First-principles data

According to DFT-r2SCAN, RuCoSr$_{2}$O$_{6}$ (C2/m) has a formation enthalpy of -2.08 eV per atom. According to r²SCAN+U, Mn2VF6 (P42/m) has a formation enthalpy of -2.89 eV per atom. According to HSE06+D3, Bi$_{3}$LuO$_{4}$Se$_{2}$ (Cm) has a formation enthalpy of -1.57 eV per atom. According to DFT-PBE, Bi$_{2}$Ca$_{4}$Sb (I4/mcm) has a formation enthalpy of -0.82 eV per atom. According to DFT-r2SCAN, LuHgBr3 (Pm-3m) has a formation enthalpy of -1.50 eV per atom. According to DFT-r2SCAN, CsBa2Nb3O10 (P4/mmm) has a formation enthalpy of -3.05 eV per atom. As measured, W2C (P-3m1) has a formation enthalpy of -26.4 kJ/mol (298 K). At the DFT-r2SCAN level, W2C (Pbcn) shows a formation enthalpy of -0.01 eV per atom. According to DFT-r2SCAN, NiMg$_{2}$H$_{6}$ (Fm$\bar{3}$m) has a formation enthalpy of -0.12 eV per atom. At the DFT-r2SCAN level, Li2OsNbO6 (R-3) shows a formation enthalpy of -2.11 eV per atom. At the DFT-r2SCAN level, Sc2NiSb2 (Pn-3m) shows a formation enthalpy of -0.89 eV per atom. At the DFT-r2SCAN level, OsBaN$_{2}$ (I$\bar{4}$2d) (spin-unpolarized) shows a formation enthalpy of -0.23 eV per atom. According to r²SCAN+rVV10, Bi$_{8}$Ni$_{8}$Cs (P4/m) has a formation enthalpy of -0.03 eV per atom. At the DFT-r2SCAN level, Ga$_{2}$BO$_{3}$F$_{3}$ (P321) shows a formation enthalpy of -2.62 eV per atom. At the r²SCAN+U level, FeP$_{2}$O$_{4}$F$_{4}$ (C2) shows a formation enthalpy of -2.49 eV per atom. According to r²SCAN+U, VMnF$_{5}$ (C2/m) has a formation enthalpy of -3.05 eV per atom. At the r²SCAN+rVV10 level, Li3SbS4 (Pmn21) shows a formation enthalpy of -0.99 eV per atom. According to DFT-r2SCAN, NiFe$_{5}$As$_{6}$ (C2/m) has a formation enthalpy of -0.10 eV per atom. According to r²SCAN+U, CoNi$_{3}$CaO$_{8}$ (C2/m) has a formation enthalpy of -1.31 eV per atom. At the r²SCAN+rVV10 level, AuBiSe$_{2}$ (R$\bar{3}$m) shows a formation enthalpy of -0.14 eV per atom. According to r²SCAN+rVV10, Bi$_{4}$Ge$_{3}$Te$_{9}$ (R$\bar{3}$m) has a formation enthalpy of -0.17 eV per atom. According to DFT-r2SCAN, AlRe$_{4}$La$_{2}$Si$_{3}$C$_{2}$ (P4mm) has a formation enthalpy of -0.40 eV per atom. At the DFT-r2SCAN level, K$_{3}$B$_{6}$O$_{10}$Cl (R3m) shows a formation enthalpy of -2.56 eV per atom. At the DFT-r2SCAN level, Al$_{2}$Ni$_{2}$Ca (I4/mmm) shows a formation enthalpy of -0.35 eV per atom. According to r²SCAN+rVV10, Co$_{2}$TeO$_{3}$Cl$_{2}$ (P2$_{1}$/m) has a formation enthalpy of -1.15 eV per atom.